At the r²SCAN level, an unsupported (0001) film with a thickness of 1.3 nm, made of tantalum nitride in P-6m2, #187 (9 atomic layers, Ta-terminated on both sides, ordered F adlayer of 6.7 atoms/nm² on the top surface, T = 300 K, transport along [1-100]) (remark: not checked against measurements; a slightly lower magnetic state may exist) shows a ballistic conductance per unit width G/W of 5.21 G₀/nm, a ballistic conductance per unit area of 0.311 ×10¹⁵ S/m², a ballistic conductance per unit area relative to bulk of 8.68 and a σ/σ_bulk (same constant τ) of 7.13.
According to RPBE on rescaled r2SCAN geometries, an unsupported (0001) film with a thickness of 0.22 nm, made of rhenium in P63/mmc, #194 (1 atom thick, at 300 K, current in the [11-20] direction) (remark: not checked against measurements; the relaxation wasn't fully converged) has a ballistic conductance per unit width G/W of 9.39 G₀/nm, a ballistic conductance per unit area of 3.23 ×10¹⁵ S/m², a ballistic conductance per unit area relative to bulk of 2.94, a σ/σ_bulk (same constant τ) of 4.45 and a G↑/(G↑ + G↓) in the ballistic limit (↑ = majority spin) of 46 %.
At the RPBE on rescaled r2SCAN geometries level, an unsupported (111) film with a thickness of 1.16 nm, made of titanium aluminide in P4/mmm, #123 (5 atomic monolayers, 300 K, J ∥ [11-2], 4-atom cell indexing) (remark: not checked against measurements) shows a conductance per unit width in the ballistic limit (Fermi energy shifted by -0.2 eV) of 7.28 G₀/nm, a conductance per unit width in the ballistic limit (Fermi energy shifted by -0.1 eV) of 7.09 G₀/nm, a conductance per unit width in the ballistic limit (Fermi energy shifted by +0.1 eV) of 6.78 G₀/nm and a conductance per unit width in the ballistic limit (Fermi energy shifted by +0.2 eV) of 7.22 G₀/nm.
According to RPBE on rescaled r2SCAN geometries, an unsupported (112) film with a thickness of 2.35 nm, made of Al3Hf in I4/mmm, #139 (D0₂₂ structure, 10 atomic layers, 300 K, current along [1-10]) (remark: not checked against measurements) has a conductance per unit width in the ballistic limit (Fermi energy shifted by -0.2 eV) of 9.01 G₀/nm, a conductance per unit width in the ballistic limit (Fermi energy shifted by -0.1 eV) of 8.83 G₀/nm, a conductance per unit width in the ballistic limit (Fermi energy shifted by +0.1 eV) of 7.50 G₀/nm and a conductance per unit width in the ballistic limit (Fermi energy shifted by +0.2 eV) of 7.85 G₀/nm.
At the r²SCAN level, a free-standing 1.09 nm thick (0001) film of TaSi2 in P6222 (5 atomic layers, 300 K, current along [11-20]) (remark: not checked against measurements) shows a conductance per unit width in the ballistic limit (Fermi energy shifted by -0.2 eV) of 8.06 G₀/nm, a conductance per unit width in the ballistic limit (Fermi energy shifted by -0.1 eV) of 8.95 G₀/nm, a conductance per unit width in the ballistic limit (Fermi energy shifted by +0.1 eV) of 9.11 G₀/nm and a conductance per unit width in the ballistic limit (Fermi energy shifted by +0.2 eV) of 8.13 G₀/nm.
According to RPBE on rescaled r2SCAN geometries, an unsupported (110) film with a thickness of 0.48 nm, made of ScAl in Pm-3m, #221 (2-layer slab at 300 K, current in the [1-10] direction) (remark: not checked against measurements) has a ballistic conductance per unit width G/W of 4.66 G₀/nm, a ballistic conductance per unit area of 0.749 ×10¹⁵ S/m², a ballistic conductance per unit area relative to bulk of 1.93 and a σ/σ_bulk (same constant τ) of 1.68.
At the RPBE on rescaled r2SCAN geometries level, a free-standing 3.04 nm thick (112) film of TaP in I41md (28 atomic layers, unlike faces with the top one Ta-terminated, 300 K, current along [11-1]) (remark: not checked against measurements; functionals differ widely on its moments) shows a ballistic conductance per unit width G/W of 4.03 G₀/nm, a ballistic conductance per unit area of 0.102 ×10¹⁵ S/m², a ballistic conductance per unit area relative to bulk of 3.30, a σ/σ_bulk (same constant τ) of 1.71 and a G↑/(G↑ + G↓) in the ballistic limit (↑ = majority spin) of 49 %.
According to r²SCAN, an unsupported (111) film with a thickness of 1.19 nm, made of silver in Fm-3m, #225 (slab of 5 atomic layers, ordered Cl adlayer (6.9 atoms/nm²) on the top surface, 300 K, transport along [10-1]) (remark: not checked against measurements; the adsorbed atoms are so close that they probably repel and overlap) has a ballistic conductance per unit width G/W of 9.96 G₀/nm, a ballistic conductance per unit area of 0.651 ×10¹⁵ S/m², a ballistic conductance per unit area relative to bulk of 0.718, a σ/σ_bulk (same constant τ) of 0.523 and a ballistic conductance relative to the clean film along the same crystal direction of 0.699.
At the RPBE on rescaled r2SCAN geometries level, an unsupported (100) film with a thickness of 1.28 nm, made of nickel monosilicide in Pnma, #62 (20-atomic-layer slab, both surfaces Si-terminated, unrelaxed spacing of 0.87 Å to the subsurface Ni layer, ordered N adlayer (5.4 atoms/nm²) on the top surface, T = 300 K, transport along [010]) (remark: not checked against measurements; partly reconstructed from the ideal cut; functionals differ widely on its moments) shows a ballistic conductance per unit width G/W of 8.54 G₀/nm, a ballistic conductance per unit area of 0.509 ×10¹⁵ S/m², a ballistic conductance per unit area relative to bulk of 0.904, a σ/σ_bulk (same constant τ) of 0.468 and a ballistic conductance relative to the clean film along the same crystal direction of 0.986.
At the r²SCAN level, an unsupported (110) film with a thickness of 1.87 nm, made of osmium monosilicide in Pm-3m, #221 (9-layer slab at 300 K, current in the [001] direction) (remark: not checked against measurements) shows a ballistic conductance per unit width G/W of 14.4 G₀/nm, a ballistic conductance per unit area of 0.598 ×10¹⁵ S/m², a ballistic conductance per unit area relative to bulk of 1.38 and a σ/σ_bulk (same constant τ) of 0.899.
According to PBEsol + non-self-consistent spin-orbit coupling, an unsupported (111) film with a thickness of 0.68 nm, made of platinum in Fm-3m, #225 (slab of 3 atomic layers, ordered H adlayer (7.5 atoms/nm²) on the top surface, 300 K, transport along [1-21]) (remark: not checked against measurements) has a conductance per unit width in the ballistic limit (Fermi energy shifted by -0.2 eV) of 11.7 G₀/nm, a conductance per unit width in the ballistic limit (Fermi energy shifted by -0.1 eV) of 11.7 G₀/nm, a conductance per unit width in the ballistic limit (Fermi energy shifted by +0.1 eV) of 12.3 G₀/nm and a conductance per unit width in the ballistic limit (Fermi energy shifted by +0.2 eV) of 10.4 G₀/nm.
According to PBEsol on rescaled r2SCAN geometries, an unsupported (110) film with a thickness of 1.69 nm, made of Al2Sc in Fd-3m, #227 (conduction along [1-10] at 300 K, 13 layers of atoms, each face ending in aluminum) (remark: not checked against measurements) has a ballistic conductance per unit width G/W of 9.32 G₀/nm, a ballistic conductance per unit area of 0.428 ×10¹⁵ S/m², a ballistic conductance per unit area relative to bulk of 0.786 and a σ/σ_bulk (same constant τ) of 0.625.